With r2SCAN+rVV10, we obtain for an isolated slab with 6 metal-atom layers built from bulk antipolar Pbca HfO2 in the (001) orientation (indexed on a 10.0 × 5.2 × 5.0 Å cell, bare, doped with 2 Y for Hf and 1 O vacancy per 52 Å² cell, dopants in the middle layers) (remark: not checked against measurements; the k-mesh can miss a band edge) an ionisation potential referenced to the higher of the two faces' vacuum levels of 7.08 eV, an ionization energy (IE) on the side with the lower vacuum energy of 5.89 eV, a depth of the conduction band minimum below the higher of the two surface vacuum levels of 3.40 eV, an electron affinity Eea of the termination with the lower vacuum energy of 2.21 eV and a calculated energy gap (counting any surface states) of 3.7 eV.
With r2SCAN+rVV10, we obtain for a free-standing (110) film of 6 cation layers cut from rutile (P42/mnm) GeO2 (2×1 cell, bare, doped with 1 Si for Ge per 36 Å² cell, dopants in the outermost cation layer) (remark: not checked against measurements; the k-mesh can miss a band edge) an ionization energy (IE) on the side nearer the dopant atoms of 8.16 eV, an ionisation energy of the far face of 8.04 eV, an E_vac − E_CBM at the surface near the dopants of 6.14 eV, an electron affinity (EA) at the face farther from the dopants of 6.01 eV and a calculated energy gap (counting any surface states) of 2.0 eV.
Calculations on a substrate-free ZrO2 film 5 cation layers thick, cut parallel to the (101) plane of the non-polar Pbcn crystal (indexed on a 5.0 × 5.6 × 5.2 Å cell, bare) with HSE06 on r2SCAN+rVV10 geometries (remark: not checked against measurements; the Pbcn crystal isn't quite a minimum; it may have no barrier to the lower form; only metastable; the k-mesh can miss a band edge) yield an ionisation potential referenced to the higher of the two faces' vacuum levels of 6.88 eV and a depth of the conduction band minimum below the higher of the two surface vacuum levels of 2.26 eV.
With r2SCAN+rVV10, we obtain for a substrate-free HfO2 film 8 cation layers thick, cut parallel to the (112) plane of the tetragonal P42/nmc crystal (indexed on a 3.6 × 3.6 × 5.2 Å cell, with 3 HCl taken up on each face per 36 Å² cell) (remark: not checked against measurements; it may have no barrier to the lower form; sensitive to the arrangement of H; only metastable; the k-mesh can miss a band edge) an ionisation potential referenced to the higher of the two faces' vacuum levels of 8.09 eV, an ionization energy (IE) on the side with the lower vacuum energy of 7.93 eV, a depth of the conduction band minimum below the higher of the two surface vacuum levels of 4.02 eV and an electron affinity Eea of the termination with the lower vacuum energy of 3.86 eV.